rock salt vanadium mononitride (Fm-3m, #225) by SCAN -> calculated E_g 0.00 eV; vs measured: band gap 0 eV (NaCl type, a metal, no gap)
hexagonal lithium iodate by PBE0 -> calculated E_g 6.14 eV; vs measured: band gap 4.37 eV (298 K)